Calculated properties

formula & symmetry & system & functional & remark & result \\
\hline
In5CN4 & I4/m & - & r²SCAN & - & density of states within about 0.4 eV of the Fermi level 0.391 states/eV per atom \\
Fe6CoPt & I4/mmm & Ag substituting for Pt, 1 in 4 & r²SCAN & - & density of states within about 0.4 eV of the Fermi level 0.466 states/eV per atom; spin polarisation near the Fermi level -44.42 %; net spin moment of the cell 75.29 μB; largest spin moment on one atom 2.922 μB \\
AlCuPtY3Mg3 & No. 143 & neutral vacancy on the Y sublattice, 27-atom host supercell & HSE06 & - & density of states within about 0.4 eV of the Fermi level 0.594 states/eV per atom \\
YRhGa & Pnma & - & HSE06 & - & density of states within about 0.4 eV of the Fermi level 0.480 states/eV per atom \\
GaTa4Te3SeS4 & No. 160 & - & r²SCAN & - & density of states within about 0.4 eV of the Fermi level 0.447 states/eV per atom \\
LaIr2CoAl4 intermetallic & No. 166 & substitutional Ru impurity at the Ir site, 1 out of 8 & r²SCAN & - & density of states within about 0.4 eV of the Fermi level 0.424 states/eV per atom \\
PtPd4Cu4 intermetallic & No. 139 & neutral Pt on the Cu site, 27-atom host supercell & HSE06 & - & density of states within about 0.4 eV of the Fermi level 0.487 states/eV per atom \\
WPt6Cu & P4/mmm & - & PBEsol & - & density of states within about 0.4 eV of the Fermi level 0.715 states/eV per atom \\
Ca3LaPd4 intermetallic & No. 123 & substitutional Mg impurity at the Ca site (next to 6 Ca and 8 Pd), 1 out of 12 & HSE06 & doubtful & density of states within about 0.4 eV of the Fermi level 0.329 states/eV per atom \\
indium gallium antimonide (In2GaSb3) & No. 12 & - & PBEsol & - & density of states within about 0.4 eV of the Fermi level 0.380 states/eV per atom \\
zirconium indium carbide (Zr2InC) & No. 166 & neutral Zr on the In site, 52-atom host supercell & r²SCAN & - & density of states within about 0.4 eV of the Fermi level 0.406 states/eV per atom \\
face-centered cubic Ir & - & - & SCAN & - & density of states within about 0.4 eV of the Fermi level 0.792 states/eV per atom \\
MnPt4Co5 intermetallic & No. 83 & - & LDA & - & density of states within about 0.4 eV of the Fermi level 1.528 states/eV per atom; spin polarisation near the Fermi level -22.66 %; largest spin moment on one atom 2.840 μB \\
L10 CoPt & P4/mmm & Mn substituting for Pt, 1 in 16 & r2SCAN+rVV10 & - & density of states within about 0.4 eV of the Fermi level 0.840 states/eV per atom; spin polarisation near the Fermi level -63.59 %; net spin moment of the cell 41.78 μB; largest spin moment on one atom 3.664 μB \\
YbCoIn5 intermetallic & No. 123 & neutral vacancy on the Yb sublattice, 28-atom host supercell & PBEsol & doubtful: the average over energy may be far from the value at the Fermi level itself, and can even change the other way & density of states within about 0.4 eV of the Fermi level 1.238 states/eV per atom \\
Ti4Si2CN & No. 164 & substitutional Ga impurity at the Si site, 1 out of 8 & r²SCAN & - & density of states within about 0.4 eV of the Fermi level 0.400 states/eV per atom \\
Mg2TiGa intermetallic & No. 123 & - & PBEsol & - & density of states within about 0.4 eV of the Fermi level 0.562 states/eV per atom \\
Ta6TiC7 & R-3m & - & MS-B86bl & - & density of states within about 0.4 eV of the Fermi level 0.299 states/eV per atom \\
Y3Ir2In4 intermetallic & No. 174 & - & optB88-vdW & - & density of states within about 0.4 eV of the Fermi level 0.581 states/eV per atom \\
LaSc5Rh4 & P4/mmm & neutral Rh vacancy (site 1 of 2), 40-atom cell & r2SCAN+SOC & - & density of states within about 0.4 eV of the Fermi level 0.651 states/eV per atom \\
lanthanum titanium rhodium silicide (La2TiRh4Si3) & No. 21 & substitutional As impurity at the Si site (4-fold site), 1 out of 9 & PBEsol & - & density of states within about 0.4 eV of the Fermi level 0.657 states/eV per atom \\
titanium rhodium arsenide (TiRh5As) & No. 123 & - & WC & - & density of states within about 0.4 eV of the Fermi level 0.832 states/eV per atom \\
BaPd2Bi3 intermetallic & No. 166 & neutral vacancy on the Pd sublattice (next to 6 Bi), 24-atom host supercell & LDA & - & density of states within about 0.4 eV of the Fermi level 0.401 states/eV per atom \\
iridium palladium nickel silicide (IrPd3Ni4Si8) & No. 8 & - & HISS & - & density of states within about 0.4 eV of the Fermi level 0.200 states/eV per atom \\
La3Ir2PtSn3 intermetallic & No. 157 & substitutional Bi impurity at the Sn site, 1 out of 9 & PBEsol & - & density of states within about 0.4 eV of the Fermi level 0.438 states/eV per atom \\
Sc2CoNiGa10 intermetallic & No. 123 & - & r²SCAN & - & density of states within about 0.4 eV of the Fermi level 0.308 states/eV per atom \\
hafnium zirconium gallium antimonide (HfZr5GaSb2) & No. 38 & - & HISS & - & density of states within about 0.4 eV of the Fermi level 0.288 states/eV per atom; energy of mixing from Hf6GaSb2 and Zr6GaSb2 in the P-62m structure -15.39 meV/atom \\
hafnium oxide (Hf4O) & No. 221 & neutral O interstitial, 40-atom host supercell & r2SCAN+SOC & - & density of states within about 0.4 eV of the Fermi level 0.615 states/eV per atom \\
hafnium zirconium gold germanide (HfZrAu2Ge4) & No. 99 & - & PBEsol & - & density of states within about 0.4 eV of the Fermi level 0.425 states/eV per atom \\
CoIn6 intermetallic & No. 123 & - & PBEsol & - & density of states within about 0.4 eV of the Fermi level 0.611 states/eV per atom \\
lanthanum silver nitride (La3AgN) & No. 63 & - & PBEsol & - & density of states within about 0.4 eV of the Fermi level 0.936 states/eV per atom \\
lanthanum gallium antimonide (La4GaSb) & No. 15 & - & PBEsol & - & density of states within about 0.4 eV of the Fermi level 1.081 states/eV per atom; shear modulus (Hill average) 21.52 GPa; Young's modulus (Hill average) 55.94 GPa; Poisson's ratio (Hill average) 0.299; longitudinal speed of sound in a polycrystal 3.285 km/s; transverse speed of sound in a polycrystal 1.758 km/s \\